Calculated properties

a-SiO2 with 4.1 surface OH sites per nm², band of the bend of OH bonded to Si (mixed with the Si-O stretch of OH bonded to Si; motion of the slab's own bonds; the higher in wavenumber of 2 such; 2 modes per cell) at the reacting site before the step O-H* + O-SiCl3* → (O)2SiCl2* + HCl (earlier: SiCl4 binds at O-H and loses Cl as HCl), computational cell 1.5 nm² in area by rev-vdW-DF2 (remark: such values missed their lab check in r2SCAN+rVV10; one small patch, and a learned potential made the glass) → mean harmonic wavenumber weighted by IR intensity 1021 cm-1